Relaxed structures from a DFT study of Ca on Ga's site next to interstitial Be in GaN (P63mc)

They can include metastable forms and reference structures, such as a clean host or a free molecule. Learned potentials proposed many of the starting structures, and made any amorphous part.

A periodic cell (BeCaGa77N78, charge +1), relaxed in HSE06:
157
Lattice="11.1469 -2.7582 5.178 -1.5924 -8.2745 10.356 6.3697 -5.5163 -10.356" pbc="T T T"
N 7.96 -6.439 -8.406
Ga 6.367 -7.356 -7.768
N 6.365 -7.365 -5.816
N 9.557 -7.304 -5.818
N 12.749 -7.326 -5.822
N 4.734 -4.65 -5.814
Ga 6.369 -9.198 -5.173
Ga 9.541 -9.161 -5.178
Ga 4.765 -6.463 -5.174
Ga 7.936 -6.444 -5.174
Ga 11.167 -6.432 -5.191
N 6.376 -9.191 -3.223
N 9.552 -9.177 -3.225
N 12.74 -9.182 -3.233
N 15.928 -9.198 -3.226
N 4.782 -6.443 -3.221
N 7.957 -6.428 -3.226
N 11.152 -6.411 -3.25
N 3.18 -3.681 -3.223
N 6.358 -3.682 -3.225
Ga 4.793 -10.111 -2.583
Ga 7.965 -10.106 -2.589
Ga 11.149 -10.107 -2.605
Ga 14.331 -10.108 -2.593
Ga 6.371 -7.359 -2.582
Ga 15.928 -7.369 -2.582
Ga 9.555 -7.339 -2.604
Ga 12.742 -7.349 -2.596
Ga 4.771 -4.6 -2.589
Ga 7.931 -4.598 -2.566
N 9.557 -7.339 -0.657
N 6.379 -12.88 -0.647
N 4.814 -10.112 -0.627
N 7.969 -10.108 -0.627
N 11.153 -10.111 -0.646
N 14.326 -10.128 -0.64
N 3.173 -7.367 -0.649
N 6.368 -7.356 -0.626
N 12.726 -7.352 -0.646
N 4.764 -4.602 -0.64
N 7.95 -4.591 -0.628
N 11.13 -4.596 -0.625
N 3.175 -1.855 -0.638
Ga 4.796 -11.958 -0.013
Ga 7.966 -11.964 -0.042
Ga 11.151 -11.953 -0.03
Ga 14.329 -11.955 0.009
Ga 3.238 -9.198 -0.004
Ga 6.384 -9.185 0.024
Ga 9.569 -9.176 -0.045
Ga 12.75 -9.189 -0.031
Ga 4.768 -6.432 -0.009
Ga 7.965 -6.428 -0.01
Ga 11.144 -6.433 0.001
Ga 14.32 -6.444 0.003
Ga 3.174 -3.691 -0.003
Ga 6.354 -3.687 0.013
Ga 9.544 -3.682 0.02
Ga 1.598 -0.921 -0.004
N 9.553 -14.741 1.947
N 4.777 -11.973 1.928
N 7.966 -11.979 1.916
N 11.151 -11.954 1.943
N 3.168 -9.187 1.932
N 9.584 -9.178 1.913
N 12.767 -9.184 1.935
N 1.575 -6.447 1.938
N 4.75 -6.424 1.928
N 7.98 -6.422 1.929
N 3.17 -3.68 1.948
N 14.34 -11.956 1.962
N 6.372 -9.189 2.016
N 11.15 -6.434 1.953
N 6.364 -3.689 1.963
N 9.557 -3.679 1.962
Ga 9.559 -12.922 2.477
Ga 7.994 -10.126 2.474
Ga 11.194 -10.091 2.475
Ga 6.361 -12.876 2.57
Ga 12.755 -12.886 2.568
Ga 4.73 -10.145 2.582
Ga 14.347 -10.12 2.581
Ga 3.185 -7.358 2.592
Ga 6.365 -7.284 2.578
Ga 9.553 -7.341 2.572
Ga 12.74 -7.346 2.584
Ga 1.585 -4.6 2.588
Ga 4.765 -4.594 2.595
Ga 7.965 -4.591 2.595
Ga 11.147 -4.593 2.592
Ga 6.385 -1.852 2.578
Ga 3.17 -1.848 2.583
Be 9.709 -11.118 4.242
N 8.343 -10.328 4.417
N 14.361 -15.629 4.53
N 6.334 -12.876 4.533
N 12.824 -12.919 4.525
N 9.628 -12.762 4.519
N 4.564 -10.235 4.466
N 11.095 -10.226 4.519
N 12.715 -7.387 4.539
N 3.182 -7.35 4.541
N 9.546 -7.319 4.535
N 6.369 -7.099 4.463
N 1.592 -4.588 4.539
N 11.157 -4.596 4.542
N 4.748 -4.535 4.542
N 7.986 -4.527 4.541
N 1.544 -10.118 4.571
Ca 6.436 -9.225 5.064
Ga 12.782 -14.751 5.183
Ga 4.698 -11.974 5.177
Ga 3.151 -9.204 5.183
Ga 12.752 -9.212 5.176
Ga 1.602 -6.428 5.187
Ga 4.769 -6.384 5.168
Ga 7.944 -6.352 5.177
Ga 11.154 -6.415 5.184
Ga 6.365 -3.662 5.168
Ga 9.578 -3.662 5.18
Ga 7.87 -12.052 5.264
Ga 11.369 -12.078 5.329
Ga 9.6 -9.061 5.268
N 12.748 -14.709 7.132
N 3.18 -9.195 7.138
N 1.598 -6.428 7.138
N 4.777 -6.426 7.13
N 7.962 -6.428 7.132
N 11.142 -6.439 7.131
N 7.952 -11.956 7.164
N 11.167 -11.964 7.196
N 9.556 -9.185 7.167
N 6.374 -9.198 7.307
Ga 9.549 -12.875 7.799
Ga 12.775 -12.892 7.826
Ga 1.59 -10.113 7.762
Ga 4.777 -10.112 7.788
Ga 7.948 -10.104 7.829
Ga 11.152 -10.107 7.805
Ga 0.006 -7.356 7.761
Ga 3.194 -7.357 7.755
Ga 6.368 -7.357 7.783
Ga 9.545 -7.328 7.794
N 4.762 -10.133 9.747
N 11.149 -10.106 9.738
N 3.192 -7.368 9.717
N 9.553 -7.353 9.735
N 6.372 -7.345 9.745
N 7.981 -10.123 9.766
Ga 3.178 -9.216 10.337
Ga 6.364 -9.199 10.335
Ga 11.124 -11.948 10.37
Ga 9.559 -9.188 10.378
N 11.142 -11.951 12.315
N 6.371 -9.199 12.301
N 9.562 -9.187 12.323
Ga 7.969 -10.113 12.936

A periodic cell (BeCaGa77N78, charge +1), relaxed in DD-r2SCAN (18.4% exact exchange):
157
Lattice="11.0986 -2.7462 5.1569 -1.5855 -8.2385 10.3138 6.342 -5.4924 -10.3138" pbc="T T T"
N 7.925 -6.411 -8.372
Ga 6.339 -7.325 -7.736
N 6.337 -7.333 -5.793
N 9.515 -7.272 -5.794
N 12.694 -7.294 -5.798
N 4.712 -4.632 -5.791
Ga 6.341 -9.158 -5.152
Ga 9.499 -9.121 -5.156
Ga 4.744 -6.436 -5.153
Ga 7.901 -6.416 -5.153
Ga 11.118 -6.404 -5.17
N 6.348 -9.151 -3.21
N 15.858 -9.158 -3.214
N 9.51 -9.137 -3.212
N 12.684 -9.143 -3.22
N 4.762 -6.415 -3.208
N 7.922 -6.4 -3.213
N 11.103 -6.384 -3.237
N 3.167 -3.665 -3.21
N 6.33 -3.666 -3.212
Ga 4.772 -10.068 -2.572
Ga 7.93 -10.062 -2.578
Ga 11.1 -10.063 -2.594
Ga 14.268 -10.064 -2.582
Ga 6.344 -7.327 -2.571
Ga 9.514 -7.307 -2.593
Ga 12.687 -7.317 -2.586
Ga 15.859 -7.337 -2.572
Ga 4.75 -4.58 -2.579
Ga 7.896 -4.577 -2.555
N 9.515 -7.308 -0.655
N 6.352 -12.824 -0.645
N 4.794 -10.068 -0.625
N 7.934 -10.064 -0.624
N 11.105 -10.067 -0.644
N 14.264 -10.085 -0.638
N 3.159 -7.335 -0.647
N 6.34 -7.324 -0.624
N 12.671 -7.32 -0.644
N 4.743 -4.582 -0.638
N 7.915 -4.571 -0.626
N 11.081 -4.576 -0.623
N 3.161 -1.848 -0.636
Ga 4.776 -11.906 -0.013
Ga 7.932 -11.912 -0.041
Ga 11.103 -11.901 -0.029
Ga 14.266 -11.904 0.009
Ga 3.224 -9.158 -0.005
Ga 6.356 -9.145 0.025
Ga 9.527 -9.136 -0.044
Ga 12.695 -9.149 -0.031
Ga 4.747 -6.404 -0.01
Ga 7.93 -6.4 -0.01
Ga 11.096 -6.406 0.001
Ga 14.257 -6.416 0.003
Ga 3.16 -3.675 -0.003
Ga 6.326 -3.671 0.013
Ga 9.501 -3.666 0.02
Ga 1.591 -0.917 -0.004
N 9.511 -14.68 1.939
N 4.756 -11.922 1.92
N 7.932 -11.928 1.908
N 11.101 -11.902 1.935
N 3.153 -9.146 1.923
N 9.543 -9.138 1.905
N 12.713 -9.143 1.926
N 1.567 -6.419 1.929
N 4.728 -6.396 1.919
N 7.945 -6.395 1.92
N 11.101 -6.406 1.945
N 3.156 -3.665 1.94
N 14.278 -11.904 1.953
N 6.344 -9.149 2.008
N 6.336 -3.674 1.955
N 9.515 -3.663 1.954
Ga 9.518 -12.869 2.468
Ga 7.958 -10.082 2.464
Ga 11.148 -10.046 2.466
Ga 6.333 -12.82 2.559
Ga 12.699 -12.83 2.557
Ga 4.708 -10.101 2.57
Ga 14.286 -10.076 2.57
Ga 3.17 -7.326 2.581
Ga 6.336 -7.251 2.567
Ga 9.511 -7.309 2.562
Ga 12.685 -7.314 2.573
Ga 1.577 -4.581 2.578
Ga 4.743 -4.574 2.585
Ga 7.931 -4.572 2.585
Ga 11.098 -4.573 2.581
Ga 3.156 -1.841 2.573
Ga 6.357 -1.845 2.568
Be 9.669 -11.071 4.225
N 8.307 -10.284 4.397
N 4.537 -10.193 4.445
N 6.34 -7.061 4.443
N 14.3 -15.562 4.511
N 12.769 -12.864 4.506
N 6.305 -12.82 4.514
N 9.586 -12.711 4.5
N 11.05 -10.181 4.5
N 12.66 -7.355 4.52
N 3.167 -7.318 4.522
N 9.504 -7.287 4.516
N 1.585 -4.568 4.52
N 11.109 -4.576 4.523
N 4.726 -4.514 4.523
N 7.952 -4.507 4.522
N 1.535 -10.074 4.552
Ca 6.407 -9.184 5.04
Ga 4.747 -6.355 5.148
Ga 6.337 -3.646 5.147
Ga 12.726 -14.688 5.161
Ga 7.835 -11.999 5.242
Ga 4.676 -11.923 5.157
Ga 3.135 -9.163 5.162
Ga 12.696 -9.172 5.154
Ga 9.557 -9.022 5.246
Ga 1.594 -6.4 5.166
Ga 11.105 -6.387 5.162
Ga 7.91 -6.323 5.156
Ga 9.537 -3.646 5.159
Ga 11.321 -12.027 5.307
N 12.693 -14.646 7.103
N 7.918 -11.904 7.134
N 3.165 -9.155 7.109
N 9.514 -9.145 7.138
N 1.59 -6.4 7.109
N 4.756 -6.398 7.101
N 7.927 -6.4 7.102
N 11.093 -6.411 7.102
N 11.118 -11.912 7.166
N 6.345 -9.158 7.28
Ga 1.583 -10.07 7.731
Ga 0.006 -7.324 7.73
Ga 3.18 -7.325 7.724
Ga 9.507 -12.819 7.767
Ga 12.719 -12.836 7.795
Ga 4.755 -10.069 7.756
Ga 7.914 -10.061 7.797
Ga 11.103 -10.063 7.773
Ga 6.339 -7.324 7.751
Ga 9.503 -7.297 7.763
N 4.741 -10.09 9.707
N 7.946 -10.079 9.726
N 11.1 -10.062 9.699
N 3.178 -7.337 9.677
N 6.344 -7.313 9.705
N 9.511 -7.321 9.695
Ga 11.075 -11.896 10.329
Ga 3.164 -9.177 10.295
Ga 6.336 -9.16 10.292
Ga 9.517 -9.148 10.336
N 11.093 -11.899 12.265
N 6.343 -9.16 12.25
N 9.521 -9.147 12.273
Ga 7.934 -10.07 12.883

A periodic cell (BeCaGa77N78, charge +1), relaxed in r2SCAN:
157
Lattice="11.1433 -2.7573 5.1844 -1.5919 -8.2718 10.3687 6.3676 -5.5145 -10.3687" pbc="T T T"
N 7.957 -6.437 -8.418
Ga 6.365 -7.354 -7.776
N 6.363 -7.363 -5.824
N 9.553 -7.302 -5.826
N 12.745 -7.324 -5.83
N 4.732 -4.649 -5.822
Ga 6.367 -9.195 -5.178
Ga 9.538 -9.158 -5.183
Ga 4.763 -6.461 -5.179
Ga 7.933 -6.442 -5.179
Ga 11.163 -6.429 -5.196
N 11.148 -6.41 -3.255
N 6.373 -9.188 -3.228
N 9.548 -9.175 -3.231
N 12.735 -9.18 -3.238
N 15.922 -9.196 -3.232
N 4.781 -6.441 -3.226
N 7.953 -6.426 -3.231
N 3.179 -3.68 -3.228
N 6.355 -3.681 -3.23
Ga 4.791 -10.108 -2.585
Ga 7.962 -10.103 -2.591
Ga 11.145 -10.104 -2.608
Ga 14.326 -10.105 -2.595
Ga 6.369 -7.356 -2.584
Ga 15.923 -7.367 -2.584
Ga 9.551 -7.337 -2.606
Ga 12.738 -7.347 -2.599
Ga 4.769 -4.598 -2.591
Ga 7.928 -4.596 -2.567
N 3.172 -7.364 -0.651
N 9.553 -7.337 -0.659
N 6.377 -12.876 -0.65
N 4.813 -10.109 -0.629
N 7.966 -10.105 -0.629
N 11.149 -10.108 -0.649
N 14.321 -10.125 -0.642
N 6.365 -7.353 -0.628
N 12.722 -7.35 -0.648
N 4.763 -4.6 -0.642
N 7.947 -4.589 -0.63
N 11.126 -4.594 -0.627
N 3.174 -1.855 -0.641
Ga 4.795 -11.954 -0.012
Ga 7.964 -11.96 -0.04
Ga 14.323 -11.952 0.01
Ga 11.147 -11.95 -0.029
Ga 3.238 -9.195 -0.003
Ga 6.382 -9.182 0.026
Ga 9.566 -9.173 -0.044
Ga 12.745 -9.187 -0.03
Ga 4.766 -6.43 -0.008
Ga 7.962 -6.426 -0.009
Ga 11.14 -6.431 0.002
Ga 14.315 -6.442 0.004
Ga 3.173 -3.69 -0.002
Ga 6.351 -3.685 0.014
Ga 9.54 -3.681 0.021
Ga 1.598 -0.921 -0.004
N 9.549 -14.738 1.948
N 4.775 -11.969 1.929
N 7.963 -11.976 1.917
N 11.147 -11.951 1.943
N 3.167 -9.184 1.933
N 9.581 -9.174 1.913
N 12.764 -9.18 1.935
N 1.574 -6.445 1.939
N 4.748 -6.422 1.929
N 7.977 -6.42 1.93
N 3.169 -3.679 1.949
N 14.336 -11.952 1.963
N 6.369 -9.185 2.017
N 11.146 -6.432 1.954
N 6.362 -3.688 1.964
N 9.553 -3.678 1.963
Ga 9.556 -12.92 2.483
Ga 7.99 -10.123 2.479
Ga 11.192 -10.088 2.481
Ga 6.359 -12.872 2.574
Ga 12.751 -12.882 2.571
Ga 4.728 -10.141 2.586
Ga 14.343 -10.117 2.585
Ga 3.183 -7.355 2.596
Ga 6.362 -7.281 2.582
Ga 9.549 -7.339 2.576
Ga 12.736 -7.343 2.588
Ga 1.584 -4.598 2.592
Ga 4.763 -4.592 2.599
Ga 7.963 -4.59 2.599
Ga 11.143 -4.592 2.596
Ga 6.382 -1.852 2.583
Ga 3.169 -1.847 2.588
Be 9.71 -11.116 4.25
N 8.341 -10.325 4.419
N 14.357 -15.625 4.535
N 6.329 -12.872 4.536
N 12.823 -12.917 4.529
N 9.625 -12.763 4.524
N 4.559 -10.232 4.469
N 11.095 -10.221 4.524
N 12.711 -7.384 4.543
N 3.18 -7.347 4.545
N 9.542 -7.314 4.538
N 6.365 -7.094 4.467
N 1.591 -4.586 4.543
N 11.154 -4.595 4.546
N 4.746 -4.534 4.546
N 7.983 -4.526 4.546
N 1.543 -10.115 4.576
Ca 6.436 -9.223 5.069
Ga 12.778 -14.748 5.19
Ga 4.696 -11.969 5.185
Ga 3.15 -9.2 5.19
Ga 12.747 -9.21 5.183
Ga 1.6 -6.425 5.194
Ga 4.766 -6.382 5.176
Ga 7.941 -6.35 5.184
Ga 11.15 -6.413 5.191
Ga 6.362 -3.662 5.175
Ga 9.575 -3.661 5.188
Ga 11.369 -12.077 5.338
Ga 7.864 -12.048 5.271
Ga 9.595 -9.056 5.275
N 12.744 -14.705 7.14
N 3.178 -9.192 7.146
N 1.597 -6.426 7.145
N 4.775 -6.424 7.137
N 7.958 -6.426 7.139
N 11.138 -6.436 7.139
N 7.949 -11.952 7.172
N 11.163 -11.96 7.205
N 9.552 -9.182 7.176
N 6.37 -9.195 7.314
Ga 9.545 -12.871 7.809
Ga 12.771 -12.888 7.838
Ga 1.589 -10.11 7.773
Ga 4.775 -10.109 7.797
Ga 7.944 -10.1 7.838
Ga 11.148 -10.103 7.815
Ga 0.006 -7.353 7.772
Ga 3.192 -7.355 7.765
Ga 6.365 -7.355 7.792
Ga 9.541 -7.325 7.805
N 11.144 -10.102 9.749
N 3.191 -7.366 9.727
N 9.549 -7.351 9.745
N 4.76 -10.13 9.757
N 7.978 -10.12 9.776
N 6.37 -7.343 9.755
Ga 6.361 -9.197 10.348
Ga 11.12 -11.944 10.384
Ga 3.177 -9.214 10.351
Ga 9.555 -9.185 10.392
N 11.138 -11.947 12.328
N 6.369 -9.197 12.315
N 9.559 -9.184 12.336
Ga 7.966 -10.11 12.953
